DFT results

| formula | symmetry | system | functional | remark | result | observed |
|---|---|---|---|---|---|---|
| intermetallic Au2Al(111) | Pnma | - | r²SCAN | - | specific surface energy 0.93 J m⁻² | - |
| Sc6Rh2Sn | Immm | - | r²SCAN | - | V/N 21.3 Å3/atom | - |
| wurtsalt ZnZrN2(11-20) | - | - | r²SCAN+rVV10 | a learned potential puts a cut that couldn't be used 0.16 J/m² lower | semilocal EA 1.84 eV; semilocal ionisation potential IP = E_vac − E_V 4.36 eV | - |
| scandium niobium oxide ScNb2O6 | P2_1/c | - | r²SCAN | the magnetic order is undecided | maximum local magnetic moment 0.22 μ_B; net magnetization 0.10 T; absolute spin polarisation at the Fermi level 70 %; energy advantage of parallel spin alignment over the best alternative arrangement 2 meV per magnetic atom | - |
| intermetallic KAu2Cd4 | P4_2/mnm | - | r²SCAN | - | bulk modulus B_0 54 GPa | - |
| Y3MnCo8 | R-3m | - | r²SCAN | - | magnetic moment per atom 1.15 Bohr magnetons per atom | - |
| strontium cerium titanium oxide Sr2CeTi2O7 | I4/mmm | - | HSE06 | - | calculated E_gap 0.00 eV | - |
| CdAlSbTe | Pmn2_1 | - | DD-RSH-CAM | - | calculated band gap energy E_g from DD-RSH-CAM 2.29 eV | - |
| Cd2NiTeO6 | P2_1/c | - | r²SCAN+rVV10 | - | maximum local magnetic moment 1.66 μ_B; net magnetization 0.00 T; energy advantage of parallel spin alignment over the best alternative arrangement -3 meV per magnetic atom | - |
| cobalt tin sulfide Co2Sn3S3 | R-3 | - | r²SCAN | - | calculated E_gap 0.73 eV | - |
| erbium nickel silicide Er4Ni3Si | Pmm2 | - | r²SCAN | - | formation energy from the elements -0.57 eV atom⁻¹ | - |
| SrPt2 | Fd-3m | interstitial H | r²SCAN | - | binding energy E_b of one inserted H atom -0.28 eV; partial atomic volume of a single added H atom 4.9 Å³; change in total magnetization of the cell upon insertion of one H atom 0.00 μ_B | - |
| Ca4BiO(BO3)3 | Cm | - | G0W0@r²SCAN | - | calculated G₀W₀ gap 5.05 eV | - |
| Ba7ZrTa16O48 | P1 | - | PBEsol | - | magnetic moment per atom 0.00 Bohr magnetons per atom | - |
| Hg2CdS3 | Cc | - | HSE06 | - | calculated E_g (direct) 0.95 eV; calculated band gap including spin-orbit coupling 0.94 eV | - |
| potassium tin oxide K2Sn3O7 | Pnma | - | r²SCAN | - | calculated E_gap 2.51 eV | - |
| rhodium tin arsenide Rh2SnAs | Pmn2_1 | (120) surface | r²SCAN | - | work function Φ 4.84 eV | - |
| V3C | P6322 | (20-21) surface | r²SCAN | - | specific surface energy 2.92 J m⁻² | - |
| AlTi4N3 MAX phase(10-10) | - | - | r²SCAN | - | work function Φ 3.48 eV | - |
| iron chromium telluride FeCr2Te4 | C2/m | - | r²SCAN | - | V/N 24.4 Å3/atom | - |
| rocksalt InSe | Fm-3m | - | r²SCAN+rVV10 | - | mass density 6.50 g cm⁻³; energy relative to the most stable decomposition products 98 meV per atom; cohesive energy (E_coh) 3.23 eV atom⁻¹; density of states at the Fermi level 0.50 per eV per atom | InSe (rhombohedral, R3m): density 5.59 g/cm³ |
| calcium iridium oxide Ca2IrO4 | P-62m | (11-20) surface | the study of a molecule's splitting in DFT (r²SCAN, on a path from the gas that only a learned potential relaxed) | on the CaO side of (11−20) | activation barrier E_a for dissociative adsorption of H2(g) calculated with the r2SCAN functional 0 eV | - |
| manganese copper arsenide MnCuAs | Pnma | interstitial fluorine | r²SCAN | - | partial atomic volume of a single added F atom 18.4 Å³; change in total magnetization of the cell upon insertion of one F atom 0.00 μ_B | - |
| intermetallic GdFe4Al8 | I4/mmm | - | r²SCAN | - | maximum local magnetic moment 7.19 μ_B; net magnetization 0.00 T; absolute spin polarisation at the Fermi level 43 %; energy advantage of parallel spin alignment over the best alternative arrangement -25 meV per magnetic atom | - |
| chalcopyrite CuGaS2 | - | spin polarisation off | r²SCAN | - | mass density 4.41 g cm⁻³; cohesive energy (E_coh) 3.86 eV atom⁻¹ | CuGaS2 (chalcopyrite, I-42d): density 4.29 g/cm³ |
| rubidium palladium selenide Rb2PdSe2 | Immm | - | G0W0 with spin-orbit coupling | - | calculated E_gap 2.15 eV | - |
| intermetallic Mg4Ag3Sn(11-20) | R-3m | - | r²SCAN | - | work function Φ 3.98 eV | - |
| BaGaAlS4 | P4/nbm | (100) surface | r²SCAN | - | ionization potential 6.48 eV | - |
| pyrochlore Ca2Nb2O7 | - | - | HSE06 | - | calculated E_gap 2.92 eV | Ca2Nb2O7 (phase not stated): band gap 4.3 eV (powder) |
| YRhIn2 | Cmcm | - | r²SCAN | - | mass density 8.08 g cm⁻³; energy relative to the most stable decomposition products -5 meV per atom; cohesive energy (E_coh) 4.32 eV atom⁻¹; density of states at the Fermi level 0.55 per eV per atom | - |
| Ti4Sb2O11 | C2/c | - | derived from a search for surface states (r²SCAN) | may differ on a face or cut of like energy | surface-to-bulk band gap ratio (semilocal DFT) 92 % | - |
| Y2(CN2)3 | C2/m | interstitial hydrogen | r²SCAN | - | partial atomic volume of a single added H atom 1.4 Å³; change in total magnetization of the cell upon insertion of one H atom 0.00 μ_B | - |